compound & symmetry & case & theory & remark & WF [eV] \\
\hline
hexagonal RhSn(11-20) surface & P63/mmc & thickness t = 7.8 Å & HSE06 hybrid DFT & - & 4.4 \\
SnSe2 (tin diselenide) & - & Bi-on-Se substitution (Bi_Se) in a sheet, 1/24 substitution & r²SCAN+D3(BJ) & doubtful & 5.8 \\